At the HSE06+D3(BJ) level, Sc₂SSe₂ [#160] shows a formation energy from the elements of -2.03 eV per atom.
At the PET-OMAD-S (machine-learned potential) level, RuPtP [#216] shows a formation energy from the elements of -0.52 eV per atom.
At the WC level, orthorhombic cesium lead bromide [#62] (remark: doubtful: it includes the strain energy of another functional's geometry) shows a formation energy from the elements of -1.41 eV per atom.
According to PBEsol, Sc2Al3SiGe [P-1] (P-1 order with 0% unlike pairs) has a formation energy from the elements of -0.55 eV per atom.
At the RPA@r²SCAN level, copper carbodiimide [#194] shows a formation energy from the elements of 0.48 eV per atom.
According to TM, HfZr5O6 [P-62m] has a formation energy from the elements of -2.81 eV per atom.
According to revTPSS, MgAuSb [#194] (remark: doubtful: it includes the strain energy of another functional's geometry) has a formation energy from the elements of -0.13 eV per atom.
At the HSE06 level, Ga2Al5As4Sb3 [R3m] (remark: doubtful: it includes the strain energy of another functional's geometry) shows a formation energy from the elements of -0.42 eV per atom.
At the HSE06 level, LaNiRuSn₂ [#129] (remark: doubtful: it includes the strain energy of another functional's geometry) shows a formation energy from the elements of -0.61 eV per atom.
At the MACE-MPA-0 (machine-learned potential) level, Nb₆PdGa [#143] shows a formation energy from the elements of -0.20 eV per atom.
At the r²SCAN+rVV10 level, CoNi₄ [#139] shows a formation energy from the elements of -0.01 eV per atom.
According to r2SCAN, KTi₂F₇ [#65] has a formation energy from the elements of -3.56 eV per atom.
According to MACE-MPA-0 (machine-learned potential), TaSi3C4 [Amm2] has a formation energy from the elements of 0.00 eV per atom.
At the SOGGA level, HfZrNbSb [#139] shows a formation energy from the elements of -0.43 eV per atom.
At the r2SCAN level, Ba₂MgB₂O₆ [#166] shows a formation energy from the elements of -3.06 eV per atom.
At the PBEsol level, BiNbO4 [Cmc21] shows a formation energy from the elements of -2.21 eV per atom.
According to LDA, CaMo₂O₄ [#141] (remark: doubtful: it includes the strain energy of another functional's geometry) has a formation energy from the elements of -2.36 eV per atom.
At the PBEsol level, PrPtPdAl [#186] shows a formation energy from the elements of -0.94 eV per atom.
According to PET-OMat-S (machine-learned potential), copper indium diselenide [#46] (C2 ordering) has a formation energy from the elements of -0.41 eV per atom. When CuInSe2 (I-42d) is measured, the formation enthalpy is -200 kJ/mol.
At the optB88-vdW level, In₄Hf₃PbTe₄ [#6] (remark: doubtful: it includes the strain energy of another functional's geometry) shows a formation energy from the elements of 0.02 eV per atom.
According to HSE06, Nb₂CuCS₂ [#156] has a formation energy from the elements of -0.88 eV per atom.
According to PBEsol, FePt₃Mg₂ [#123] has a formation energy from the elements of -0.52 eV per atom.
At the LDA level, In4Ga3P6Sb [R3m] (remark: doubtful: it includes the strain energy of another functional's geometry) shows a formation energy from the elements of -0.22 eV per atom.
At the rev-vdW-DF2 level, VTiTaSi3 [Imm2] shows a formation energy from the elements of -0.16 eV per atom.
According to r2SCAN, WGeO₄ [#52] (remark: doubtful: it includes the strain energy of another functional's geometry) has a formation energy from the elements of -1.95 eV per atom.
At the r2SCAN level, La₂ZnSi [#123] shows a formation energy from the elements of -0.49 eV per atom.
At the HSE06 level, GeSnO3 [R3m] shows a formation energy from the elements of -1.35 eV per atom.
At the vdW-DF-cx level, In₄CdS₃ [#13] (remark: doubtful: it includes the strain energy of another functional's geometry) shows a formation energy from the elements of -0.42 eV per atom.
According to PET-OMAD-S (machine-learned potential), Sb₃S₄ [#176] has a formation energy from the elements of -0.11 eV per atom.
According to vdW-DF2, Rh2MnIn [P4/mmm] has a formation energy from the elements of -0.22 eV per atom.
At the PET-OMat-S (machine-learned potential) level, LaPdCuCd [#160] shows a formation energy from the elements of -0.45 eV per atom.
According to HSE06, Pb3Mg2S5 [C2/m] has a formation energy from the elements of -0.87 eV per atom.